Simulation summary

Formula  Space group  System  Functional  Result  lab value
ordered In$_{0.5}$Ga$_{0.5}$Se  I222  -1% (001) biaxial strain  DFT-PBE  cell volume per atom 26.4 Å³ per atom  -
SeSn  -  2D sheet  hybrid DFT (HSE06)  CBM depth below vacuum 3.24 eV  -
KMgScN2  P-4m2  +1.6% uniaxial strain along [001]  DFT-PBEsol  E$_{strain}$ 1.008 meV per atom; uniaxial tensile stress (negative in compression) 1.045 GPa  -
6H-CSi  P6$_3$mc  initialized in form 2 of P63mc  PET-MAD-S 1.6 (machine-learned potential)  heat of formation -0.34 eV/atom  formation enthalpy = -65.2 kJ/mol (6H, 298 K)